Computed values

cubic carborundum [F-43m], interstitial Li at the core of the pure-edge Lomer dislocation with C core atoms, Burgers vector 1/2⟨110⟩, line along ⟨110⟩, glide plane (001), core structure: 5/7 ring, one defect per 12.3 Å of line; HSE06 on r2SCAN geometries (remark: not checked against measurements; the crystal between the cell's cores is strongly sheared); equilibrium charge state q at the dislocation core for EF = E_VBM + Eg/2: 1 e; equilibrium charge state q in the bulk for EF = E_VBM + Eg/2: 1 e
AlSb [F-43m], Sb vacancy at the Al core of the 30° Shockley partial, Burgers vector 1/6⟨112⟩, line along ⟨110⟩, glide plane (111), core structure: glide set, with its core atoms paired along the line, one defect per 17.5 Å of line; HSE06 on r2SCAN geometries (remark: not checked against measurements); equilibrium charge state q at the dislocation core for EF = E_VBM + Eg/2: -1 e; equilibrium charge state q in the bulk for EF = E_VBM + Eg/2: -1 e; +3/+1 charge-state transition energy in the bulk crystal, away from the dislocation, referenced to the bulk valence band edge: 0.14 eV; +1/-1 charge-state transition energy in the bulk crystal, away from the dislocation, referenced to the bulk valence band edge: 0.70 eV; -1/-3 charge-state transition energy in the bulk crystal, away from the dislocation, referenced to the bulk valence band edge: 1.17 eV
cubic indium monophosphide [F-43m], Ni_i at the 30° P-core Shockley partial, Burgers vector 1/6⟨112⟩, line along ⟨110⟩, glide plane (111), core structure: glide set, with its core atoms paired along the line, one defect per 16.7 Å of line; HSE06 on r2SCAN geometries (remark: not checked against measurements); equilibrium charge state q at the dislocation core for EF = E_VBM + Eg/2: -1 e; equilibrium charge state q in the bulk for EF = E_VBM + Eg/2: 1 e; +1/0 charge-state transition energy in the bulk crystal, away from the dislocation, referenced to the bulk valence band edge: 1.09 eV
cubic elemental silicon [Fd-3m], Zn substituting for Si at the Lomer dislocation, Burgers vector 1/2⟨110⟩, line along ⟨110⟩, glide plane (001), core structure: 5/7 ring, one defect per 15.4 Å of line; HSE06 on r2SCAN geometries (remark: not checked against measurements; the crystal between the cell's cores is strongly sheared); equilibrium charge state q at the dislocation core for EF = E_VBM + Eg/2: -2 e; equilibrium charge state q in the bulk for EF = E_VBM + Eg/2: -1 e; Fermi level above the bulk VBM at which the defect at the core changes between charge states -1 and -2: 0.49 eV; +1/0 charge-state transition energy in the bulk crystal, away from the dislocation, referenced to the bulk valence band edge: 0.04 eV; 0/-1 charge-state transition energy in the bulk crystal, away from the dislocation, referenced to the bulk valence band edge: 0.23 eV; -1/-2 charge-state transition energy in the bulk crystal, away from the dislocation, referenced to the bulk valence band edge: 0.65 eV
BAs [F-43m], N on As's site at the As core of the 90° Shockley partial, Burgers vector 1/6⟨112⟩, line along ⟨110⟩, glide plane (111), core structure: glide set, with the double-period reconstruction, one defect per 13.5 Å of line; HSE06 on r2SCAN geometries (remark: not checked against measurements); equilibrium charge state q at the dislocation core for EF = E_VBM + 46% of Eg: -2 e; most stable charge state in the bulk with the Fermi level 46% of the way up the gap: 0.00 e
cubic gallium monoarsenide [F-43m], interstitial Zn at the core of the pure-edge Lomer dislocation with Ga core atoms, Burgers vector 1/2⟨110⟩, line along ⟨110⟩, glide plane (001), core structure: 5/7 ring, one defect per 16.0 Å of line; HSE06 on r2SCAN geometries (remark: not checked against measurements; the crystal between the cell's cores is strongly sheared); equilibrium charge state q at the dislocation core for EF = E_VBM + 47% of Eg: 2 e; most stable charge state in the bulk with the Fermi level 47% of the way up the gap: 2 e; +2/0 charge-state transition energy in the bulk crystal, away from the dislocation, referenced to the bulk valence band edge: 0.78 eV